Formula & Space group & System & Method & Remark & Result \\
\hline
BN(a) → B(a) + N(a) dissociation step on the Mo(110) facet & - & - & harmonic transition-state theory on optB88-vdW//rev-vdW-DF2 & the same calculation in rev-vdW-DF2 missed its lab check on barriers & log10 kf(200 °C) in s⁻¹ -1.2; log10 kf(300 °C) in s⁻¹ 1.3; log10 kf(400 °C) in s⁻¹ 3.1; base-10 logarithm of the per-site reverse rate constant in s⁻¹ at 300 °C and unit coverages 5.0 \\
gas-phase dissociation InMeF(dmp)⁻ (rearranged) → InF(dmp) + CH3⁻ & - & dmp: 3-dimethylaminopropyl & ωB97M-V//ωB97X-D3(BJ) & not checked against measurements; the ion is at best metastable; a dipole-bound anion wouldn't show in this basis & dissociation energy (T = 0 K) 2.61 eV \\
unpassivated clean InP(110) surface & - & reaction Mg (adatom) + In (top layer) → Mg (top layer) + In (adatom) (an adatom's exchange into the top layer), 1.47 nm² cell & transition-state theory on HSE06-D3(BJ)//r2SCAN+rVV10 & not checked against measurements; its electronic state is in doubt & log10 k (k in s⁻¹) at 400 °C 6.8; log10 k (k in s⁻¹) at 550 °C 7.9; log10 k (k in s⁻¹) at 700 °C 8.7 \\
Ru(0001) slab with H adatoms in threefold fcc sites at full monolayer coverage & - & C atom (in C9H24NO3Si, which has no bond to the surface; bonded to 2 H, C and Si) of reacted (3-aminopropyl)triethoxysilane (turned into C9H24NO3Si (with H from the slab, with no bond to the surface)), coverage 0.63 per nm² & r2SCAN+rVV10 & other products may be lower & minimum C–H bond length 1.09 Å; maximum C–H bond length 1.10 Å; C-C bond distance 1.54 Å; r(C-Si) 1.86 Å; height above the topmost non-hydrogen atom of the adsorbate-free surface 4.1 Å \\
amorphous ternary oxide containing indium and gallium in a mole ratio of 1 to 2 & - & O atom (bonded to 1 In and 3 Ga at 1.86 to 2.16 Å), defect-free, quenched sample 1 & r2SCAN with semicore states & such values missed their lab check; a learned potential made the glass & ¹⁷O C_Q 2.64 MHz \\
GaF3(s) & R-3c & etch reaction GaF3(s) + 2 H(Me2amd)(g) → GaF(Me2amd)2(g) + 2 HF(g) (Me2amd = N,N'-dimethylacetamidinate) & r2SCAN+rVV10 & - & overall reaction energy, normalized per atom removed 2.45 eV \\
acetylacetone (enol) adsorbed on β-Si3N4(0001) with 6.0 NH2 and 6.0 NH per nm² & - & coverage 0.67 per nm², intact & r2SCAN+rVV10 & at best metastable, as a reacted form is lower in r2SCAN+rVV10 & minimum non-bonding separation of adsorbate C from surface H 2.56 Å \\
aqueous cleavage of the Si-O bond of SiH2(SiH3)-OH (a cluster model of silicon) by HF2⁻ & - & 3 further explicit waters, etchant at 1 mol/L, associative path & LC-ωPBE-D3(BJ)/SMD//B3LYP-D4 & this method missed its lab check & ΔG‡ at 25 °C (maximum rise in G from the reactants or any prior minimum) 61.0 kJ/mol; log10 of the per-bond transition state theory rate in s⁻¹ at 25 °C in 1 M etchant 2.1 \\
amorphous InGaZnO_x (In/Ga/Zn molar ratio 3/1/1) & - & In atom (bonded to 5 O and 1 H; to 6 O without the defect; 1.85 Å from the defect) at an O vacancy holding one H (charge -1; as H on metal; the missing O was bonded to 2 In and 2 Zn; nearest metals Ga at 1.6 Å, In at 1.6 Å, Zn at 2.1 Å, Ga at 3.2 Å and Zn at 3.4 Å) & DFT (r2SCAN) & such values missed their lab check, which had only other elements; a learned potential made the glass; it may ionize in a larger cell; metals trap two of the electrons, and in HSE06 such forms are almost never as stable as charge +1 & nuclear quadrupole interaction constant C_Q(¹¹⁵In) -135 MHz; quadrupolar asymmetry parameter ηQ 0.73 \\
*SiFCH3 → *SiCH3 + *F on t-WSi2(112) (tetragonal phase, Si-terminated) & - & - & harmonic transition-state theory on optB88-vdW//rev-vdW-DF2 & the same calculation in rev-vdW-DF2 missed its lab check on barriers; the surface itself rearranges & log10 kf(200 °C) in s⁻¹ 5.1; log10 kf(300 °C) in s⁻¹ 6.4; log10 kf(400 °C) in s⁻¹ 7.3 \\
aqueous conversion of [TiO(OH)3]⁻ (tetrahedral, singlet) to [Ti(OH)5]⁻ (trigonal bipyramidal, singlet) & - & balanced by liquid water & LC-ωPBE-D3(BJ)/SMD//B3LYP-D4 with no outer waters & not checked against measurements & standard Gibbs energy difference (products − reactants) at 25 °C 31.3 kJ/mol \\
N on O's site in a stack of orthorhombic Hf0.5Zr0.5O2 between TiN(111) electrodes with 5.6 more O per nm² & - & 1.5 Å from the electrode's outer plane at interface 1, at a site bonded to 2 Hf + 3 Ti, 6.3×10¹³ per cm² & LAK & one site in one model; not checked against measurements & formation energy at the metal gate Fermi level, chemical potentials from N2 and O2 molecules 1.61 eV \\
dicobalt hexacarbonyl tert-butylacetylene adsorbed on bare RuAl(110) & - & coverage 1.00 per nm², intact & r2SCAN+rVV10 & at best metastable, as a reacted form is lower in r2SCAN+rVV10 & surface preparation energy (distortion to the adsorption geometry) 0.51 eV; adsorbate strain energy (distortion/interaction analysis) 4.05 eV; interaction term of the adsorption energy, with adsorbate and surface in their deformed geometries -8.75 eV; non-local van der Waals contribution to the adsorption energy -1.19 eV \\
Ni & Fm-3m, No. 225 & in shear on (110) along [1-10], other stresses relaxed & DFT (PBEsol) & - & normal strain εn across the shear plane at γ = 19.2% -2.6 %; normal strain εn across the shear plane at γ = 21% -3.1 % \\
clean Si(001)-(2×1) & - & reaction Si2H6(g) → Si2H5* + H* (dissociative adsorption; Si2H5 goes to the Ge atom and H to the Si atom) at the two atoms of one dimer (bare Si and bare Ge), 2.36 nm² cell & transition-state theory on rev-vdW-DF2//r2SCAN+rVV10 & r2SCAN+rVV10 missed its lab check on barriers & log10[k(800 °C)/s⁻¹], starting from the adsorbed state 9.8; log10[k(1000 °C)/s⁻¹], starting from the adsorbed state 10.1 \\
zincblende InP & - & P vacancy, net spin 1 μB at charge +2 and 0 μB at charge +1 & HISS & one charge is never the lowest (negative U) & mass-weighted structural difference ΔQ = (Σ mi ΔR_i²)^½ between charge states +2 and +1 10.85 amu^½ Å; maximum atomic displacement between charge states +2 and +1 0.67 Å \\
Ir & Fm-3m, No. 225 & three-layer twin on (111), both faces together & RPBE on r2SCAN geometries & not checked against measurements & fault energy per unit area 324 mJ/m² \\
HfSiO4 & I41/amd, No. 141 & Hf-site Ge, charge -1, spin 1/2, about C2v symmetry, nucleus: Si with 4 O at 1.62 to 1.63 Å, 3.5 Å from the atom with the most spin, mean of 2 alike & r2SCAN on HSE06 geometries & this charge is never the stable one & net spin within the atom's Voronoi cell 0.006 electrons \\
one H atom captured in an O vacancy in a-InGaZnO_x (In:Ga:Zn = 2:1:1) & - & Fermi level at the conduction band minimum, against ½O2 and ½H2 & DFT (r2SCAN) & a learned potential made the glass; not checked against measurements & SD of E_form over sites (charge state +1) 0.37 eV \\
low-density a-InGaZnO4 model with ρ = 5.53 g·cm⁻³ & - & Zn atom (bonded to 4 O at 1.92 to 2.10 Å), defect-free, quenched sample 4 & r2SCAN with semicore states & such values missed their lab check; a learned potential made the glass; the sign means little, as η is near 1 & C_Q (e²qQ/h) of ⁶⁷Zn 22.4 MHz \\
neodymium-doped Hf0.5Zr0.5O2 in the polar Pca2_1 phase, Nd on 18.8% of cation sites with compensating V_O on 4.69% of O sites & - & stress-free, one quasi-random Hf13Zr13Nd6O61 cell, single domain, axis 1 the long one and 3 along the polarization as counted from fluorite & DFT (r2SCAN) & not checked against measurements; the polar phase is strongly distorted & stiffness matrix element C44 69 GPa; stiffness matrix element C55 59 GPa; stiffness matrix element C66 78 GPa \\
MgO & Fm-3m & P on O's site & hybrid DFT (HSE06) & an unsure finite-size correction; the host's gap may be too narrow; not checked against measurements & charge-state transition level (5+/3+) referenced to the VBM 1.68 eV; charge-state transition level (5+/3+) under the CBM 4.86 eV \\
sphalerite-type Ga0.75Sc0.25N with B occupying 2.08% of the cation sublattice & - & stress-free, one quasi-random Ga35Sc12BN48 cell & r2SCAN+rVV10 & - & average effective coordination number of N 3.8; mean bond length of nitrogen atoms 1.961 Å \\
a-SiO2 (4.1 OH/nm²) & - & reaction O-H* + Hf(MeCp)2Me(OMe) → O-Hf(MeCp)2(OMe)* + CH4 (Hf(MeCp)2Me(OMe) = methoxo(methyl)bis(methylcyclopentadienyl)hafnium) at a full inhibitor layer of trimethoxy(propyl)silane (bound by Si(nPr)(OMe)3 + H* → SiC5H13O2* + CH4O; 2.8 per nm²), 1.45 nm² cell, gas at 10 Pa & transition-state theory on rev-vdW-DF2//r2SCAN+rVV10 & not checked against measurements; a structure isn't fully relaxed; from a constrained structure, not a true saddle; one patch of a glass that a learned potential made; the final products' energy is unknown; the slab has a lower form; with estimated vibrations & log10 of the net turnover frequency in s⁻¹ at 150 °C, neglecting competing reactions -49.2; log10 of the net turnover frequency in s⁻¹ at 250 °C, neglecting competing reactions -40.5; log10 of the net turnover frequency in s⁻¹ at 350 °C, neglecting competing reactions -34.6 \\
amorphous InGaZnO_x (In/Ga/Zn molar ratio 1/1/4) & - & O atom (bonded to 1 Ga and 2 Zn; 3.08 Å from the defect) at an O vacancy (charge 0; the missing O was bonded to 1 In, 1 Ga and 1 Zn; nearest metals In at 1.9 Å, Zn at 2.0 Å, Ga at 2.0 Å, Zn at 3.2 Å and Zn at 3.3 Å) & LAK on r2SCAN geometries & such values missed their lab check; a learned potential made the glass; it may ionize in a larger cell & ¹⁷O C_Q 4.95 MHz \\
amorphous Al2O3 with 7.2 F per nm² & - & surface Al atom (bonded to F and 3 O, and to Cl of the adsorbate; 1.6 Å below the adsorbate-free surface's top heavy atom) beside intact adsorbed AlMe2Cl, coverage 0.90 per nm² & r2SCAN ΔSCF on r2SCAN+rVV10 geometries & its lab check passed, but had no case like this; one small patch, and a learned potential made the glass; the surface is metastable, as it has a lower form; its calibration, in a metal, may not carry over; a bond of the surface opens & Al 2p3/2 core ionization energy (relative to the vacuum level of the surface with no adsorbate, calibrated using one experimental peak) 81.79 eV \\
isolated neutral Li–Ti diatomic system & - & lowest electronic state found, relative to the separate atoms & scalar-relativistic ωB97M-V & not checked against measurements & interaction energy ΔE_int at 0.3 Å 688.5 eV; interaction energy ΔE_int at 0.35 Å 474.4 eV; interaction energy ΔE_int at 0.4 Å 337.0 eV; interaction energy ΔE_int at 0.45 Å 246.9 eV; interaction energy ΔE_int at 0.5 Å 186.5 eV; interaction energy ΔE_int at 0.6 Å 113.8 eV \\
reaction Ti(N(CH3)2)3(Cp)* → Ti(cyclo[CCHCHCHCH])(N(CH3)2)3* + H* on Si-terminated TiSi(210) (axes b < c < a) & - & - & harmonic transition-state theory on rev-vdW-DF2 & this method missed its lab check on barriers; the barrier may be too low, as DFT didn't follow the whole path & log10 kf(200 °C) in s⁻¹ 9.0; log10 kf(300 °C) in s⁻¹ 9.6; log10 kf(400 °C) in s⁻¹ 10.0; base-10 logarithm of the per-site reverse rate constant in s⁻¹ at 300 °C and unit coverages -0.1; log10 of the fraction of gas-phase collisions with the surface that lead to reaction at 300 °C -0.3 \\
bare W(110) & - & C atom (in C2H6N; bonded to 3 H and N; one of 2 alike) of the adsorbed product of the step SiMe3(NMe2) → SiMe3* + NMe2*, coverage 0.88 per nm² & r2SCAN on r2SCAN+rVV10 geometries & the product may have lower forms & ground-state QTAIM charge of C 0.35 e; net Bader charge of the core-ionized carbon atom, core-hole charge included -0.75 e; ΔN_Bader of the adsorbate (core-hole state minus ground state, overestimates charge transfer) 0.55; range (max − min) of C 1s shifts over like atoms in the initial-state approximation 0.10 eV \\
bare Ge(100), with buckled dimers (p(2×2)) & - & surface Ge atom (bonded to 3 Ge, and to Cl of the adsorbate; 0.7 Å below the adsorbate-free surface's top heavy atom) beside intact adsorbed MoO2Cl2, coverage 0.78 per nm² & HSE06 ΔSCF on r2SCAN+rVV10 geometries & its lab check passed, but had no case like this; a 3p hole stands in for the 3d one & Ge 3d5/2 core ionization energy (relative to the vacuum level of the surface with no adsorbate, calibrated using one experimental peak) 34.29 eV; Ge 3d5/2 binding energy shift relative to the substrate peak 0.47 eV \\
midpoint of the γ-line for 1/6[11-2] slip on (111) in a disordered fcc Cu0.917Mg0.083 solid solution & - & without segregation & DFT (r2SCAN) & rough & expansion perpendicular to the fault plane 0.05 Å \\
BPSG oxide with atomic ratios B/Si = 3/14 and P/Si = 2/14 (simulation cell Si28B6P4O75) & - & reaction Si-O + HF → Si-F + H-O of one molecule with one Si-O bond, at one 1.63 Å bond picked for a low transition state, with the attacked Si bonded to 4 O, and the leaving O to 2 Si at an angle of 126° to the bond & r2SCAN+rVV10 & the glass is a bond-switching model; the highest of 2 saddles & calculated electronic gap of the cell at k = 0 in the transition state (TS) 5.81 eV \\